optB88-vdW gives Ti2CN in Pmmn a DOS within ~0.4 eV of E_F of 0.280 states/eV per atom.
EAM (force field) predicts that the (11-20) facet of Pd-Au compound PdAu in R-3m (8.6 Å slab) has a γ_surf of 1.43 J/m2.
PBEsol predicts that a thin film exposing the (10-10) face of manganese palladium germanide MnPdGe (~10 Å thick) has a DOS within ~0.2 eV of E_F of 0.459 states/eV per atom, a spin polarization near the Fermi level of -36.12 % and a largest local magnetic moment (spin contribution) of 3.526 Bohr magnetons.
PBE predicts that the (11-20) surface of Pb2SSe in R-3m (6.4 Å film) has a γ_surf of 0.59 J/m2.
HSE06@PBE gives the (110) surface of chalcopyrite MgSnAs2 in I-42d (6.5 Å film) a VBM depth below vacuum of 5.51 eV.
PBEsol predicts that Sr3AsBr3 in Pm-3m has a cell volume per atom of 33.7 Å3/atom.
MACE-MPA-0 (machine-learned potential) predicts that Ta2As3P in C2/m has a cell volume per atom of 17.7 Å3/atom.
PBE+D3(BJ) gives a two-dimensional (2D) nanosheet of CdCl2-type nickel iodide (1L) (remark: not the ground state) a total magnetic moment per atom of 0.67 Bohr magnetons per atom.
PBEsol predicts that GeSiO4 in P21 has a G_Hill of 29.30 GPa, a Young's modulus (Voigt–Reuss–Hill average) of 54.41 GPa, a Poisson's ratio from the Hill-averaged bulk and shear moduli of -0.071, a polycrystalline longitudinal sound velocity of 4.214 km/s, a transverse acoustic velocity v_T in polycrystalline form of 3.077 km/s and a Debye temperature Θ_D from the average sound velocity of 403.2 K.
HSE06@PBE gives SiCO4 in C2221 a calculated bandgap energy of 8.61 eV.
PET-MAD-S 1.6+D3(BJ) (machine-learned potential) gives PbGeC2 in P3m1 a cell volume per atom of 15.0 Å3/atom.
PBEsol predicts that a thin film exposing the (10-10) face of indium gallium aluminum arsenide InGaAlAs3 (approximately 7 Å thick, indexed in the unit cell of the ordered structure) has a cell parameter a of 4.092 Å, a b lattice parameter of 20.26 Å, an average nearest-neighbor distance of 2.461 Å and a z_max − z_min of the atomic positions of 5.498 Å.
LDA predicts that PtPdCo2Si2Ge2 in Pm has a DOS within ~0.4 eV of E_F of 0.338 states/eV per atom.
optB88-vdW gives the (100) surface of Si5C2Ge3 in I-4m2 (7.2 Å film) a DOS within ~0.2 eV of E_F of 0.187 states/eV per atom.
PET-OMat-S+D3(BJ) (machine-learned potential) gives a Pb dopant on a Li site in LiNbO3-type lithium tantalate (on 1 of 8 sublattice sites) a ΔE_sub of 4.17 eV.
PBEsol predicts that In2Al3Ga5N10 in Pm has a cell volume per atom of 9.7 Å3/atom.